DFT results

When GaZn2Se3Br (Pm, No. 6) is calculated with derived from HSE06, and from the study of doping limits (r2SCAN+rVV10, against HSE06's band edges), the doping-limit window width is 1.19 eV.